Computed values

Task: estimate the r2SCAN on r2SCAN+rVV10 geometries result for a surface O atom (bonded to H and Si, and to Ta of the adsorbate; donating an H bond to O; 0.1 Å below the adsorbate-free surface's top heavy atom) beside intact adsorbed Ta(OEt)5 on low-cristobalite SiO2 (101) facet terminated by single silanols at 4.9/nm² (0.61 nm⁻² coverage).
Answer: net Bader charge of the oxygen atom in the ground state -1.49 e and final-state partial charge on O from Bader analysis, including the charge of the core hole -0.91 e

Task: estimate the DFT (r2SCAN) result for the O-Si pair (O_{i}–Si_{Al}) in corundum (aluminium oxide) (charge state -1).
Answer: Q_O (Bader, single atom at r = 0.5 Å from the defect centre) -1.66 e, Q_Al (Bader, single atom at r = 1.5 Å from the defect centre) 2.50 e, Q_O (Bader, single atom at r = 1.9 Å from the defect centre) -1.67 e, Q_Al (Bader, single atom at r = 2.0 Å from the defect centre) 2.52 e, Q_Al (Bader, single atom at r = 2.1 Å from the defect centre) 2.51 e and Q_O (Bader, single atom at r = 2.3 Å from the defect centre) -1.66 e

Task: estimate the DFT (r2SCAN) result for the vacancy-In pair (VO–InHf) in baddeleyite-type hafnium dioxide (O site (3 × Hf, 2.04–2.14 Å), q = +1).
Answer: Q_O (Bader, single atom at r = 4.5 Å from the defect centre) -1.33 e, Q_O (Bader, single atom at r = 5.1 Å from the defect centre) -1.33 e and Q_Hf (Bader, single atom at r = 5.2 Å from the defect centre) 2.65 e

Task: estimate the DFT (r2SCAN) result for a Zr-site vacancy (VZr) in monoclinic zirconium oxide (space group P21/c) (charge -4, atom: O with 2 Zr at 1.93 to 2.02 Å, 2.2 Å from the defect).
Answer: net Bader charge on O in the ground state -1.20 e and change in O Bader charge relative to the perfect crystal 0.10 e

Q: What does DFT (r2SCAN) give for the V_Al–O complex in trigonal Ni-Al compound Ni2Al3 (space group P-3m1) (energetically most favorable Al site, O adjacent to 3 Al, one Ni atom leaving its site to form the antisite Ni_Al)?
A: The O Bader charge is -1.77 e and the QTAIM atomic basin volume of O is 14.7 Å3.

Q: What does r2SCAN on r2SCAN+rVV10 geometries give for a surface O atom (bonded to 3 In; 0.8 Å below the surface's top heavy atom; one of 9 alike) of hydroxylated bixbyite In2O3(111), with 3.4 bridging OH per nm²?
A: The net Bader charge of the oxygen atom in the ground state is -1.25 e, the final-state partial charge on O from Bader analysis, including the charge of the core hole is -0.79 e and the max–min spread in initial-state O 1s chemical shifts among like atoms is 0.09 eV.

Task: estimate the DFT (r2SCAN) result for an O atom (bonded to 3 Hf at 2.06 to 2.18 Å; 4.4 Å into the monoclinic HfO2(010) from the electrode's outer plane) in a stack of monoclinic HfO2(010) between TiN(001) electrodes (remark: one small model of the interface; the stack has a lower, rebuilt form).
Answer: ground-state net Bader charge on the oxygen atom -1.37 e and screening charge (electrons gained) on the core-hole atom in bands within roughly 1 eV of EF 0.00

Q: What does DFT (r2SCAN) give for Al on Ge's site next to interstitial H in rutile GeO2 (space group P42/mnm) (charge 0)?
A: The Q_O (Bader, single atom at r = 1.0 Å from the defect centre) is -1.36 e, the Q_O (Bader, single atom at r = 1.6 Å from the defect centre) is -1.37 e, the Q_O (Bader, single atom at r = 2.1 Å from the defect centre) is -1.38 e, the Q_O (Bader, single atom at r = 2.3 Å from the defect centre) is -1.39 e, the Q_Ge (Bader, single atom at r = 2.4 Å from the defect centre) is 2.57 e and the partial charge q from Bader analysis of one O atom 2.6 Å away from the defect center, the lower in signed value of 2 types there is -1.37 e.

Task: estimate the DFT (r2SCAN) result for an In antisite on the Ga site (InGa) in monoclinic IGZO (InGaZnO4) (space group P2/m) (Ga and Zn ordered in rows, charge 0, atom: O with 4 In at 2.08 to 2.22 Å, 2.1 Å from the defect).
Answer: net Bader charge on O in the ground state -1.29 e and change in O Bader charge relative to the perfect crystal 0.01 e

Task: estimate the r2SCAN on r2SCAN+rVV10 geometries result for an O atom (in CO; bonded to C) of reacted Ni(CO)4 (split into C3NiO3 (on Ni and Si) and CO (on Ni)) on NiSi(010) (clean surface, Pnma indexing, b = shortest axis) (0.89 nm⁻² coverage) (remark: the thin slab distorts; the surface is metastable, as it has a lower form; other products may be lower).
Answer: net Bader charge of the oxygen atom in the ground state -1.14 e, final-state partial charge on O from Bader analysis, including the charge of the core hole -0.72 e and Bader electron gain ΔN of the adsorbate in response to core ionization (overestimates the transferred charge) 0.98

Q: What does r2SCAN on r2SCAN+rVV10 geometries give for an O atom (bonded to H and C; donating an H bond to N) of intact adsorbed acetic acid on pristine AlN (10-10) facet (1.08 nm⁻² coverage) (remark: at best metastable, as a reacted form is lower)?
A: The net Bader charge of the oxygen atom in the ground state is -1.24 e, the final-state partial charge on O from Bader analysis, including the charge of the core hole is -0.77 e and the Bader electron gain ΔN of the adsorbate in response to core ionization (overestimates the transferred charge) is 0.30.

Q: What does DFT (r2SCAN) give for the O-O pair (OAs–OAs) in gallium(III) arsenide (GaAs) (charge +2, atom: O with 3 Ga at 1.98 to 2.03 Å, part of the defect)?
A: The net Bader charge on O in the ground state is -1.17 e.